Computed values

| crystal | symmetry | system | theory | remark | surface formation energy [J/m^2] |
|---|---|---|---|---|---|
| Ca3VN3 | Cmcm | (001) surface, 7.5 Å film | r²SCAN | - | 1.0 |
| VAl2O5 | Cmcm | (001) face, 14.3-Å-thick slab | r2SCAN+D3(BJ)-ATM | doubtful: it includes the strain energy of another functional's geometry | 1.2 |
| MgRbSb | P4/nmm | (100) face, 21.8-Å-thick slab | PET-OMAD-S (machine-learned potential) | - | 0.4 |
| Fe2PdNi | I4/mmm | (100) surface, 3.6 Å film | r²SCAN | - | 2.0 |
| Ga4AlP3As2 | R3m | (11-20) surface, 3.9 Å film | LDA | doubtful: it includes the strain energy of another functional's geometry | 0.7 |
| BaLaPd2P2 | P-3m1 | (11-20) surface, 4.2 Å film | r2SCAN+SOC | doubtful: it includes the strain energy of another functional's geometry | 1.1 |
| PtCuSb | Cmce | (110) face, 9.8-Å-thick slab | MACE-MPA-0 (machine-learned potential) | - | 0.9 |
| PbTe | P6_3/mmc | (11-20) face, 13.5-Å-thick slab | optB88-vdW | doubtful: it includes the strain energy of another functional's geometry | 0.4 |
| Zn5La4Ca | P4/mmm | (110) face, 5.2-Å-thick slab | HSE06 | doubtful: it includes the strain energy of another functional's geometry | 0.8 |
| PdCo4 | R-3m | (11-20) face, 8.9-Å-thick slab | MEAM (force field) | - | 2.1 |
| GaSrN | P4/nmm | (100) face, 5.7-Å-thick slab | MACE-MPA-0 (machine-learned potential) | - | 0.8 |
| Ga2NP | Cm | (010) face, 7.0-Å-thick slab | r2SCAN+rVV10 | - | 0.9 |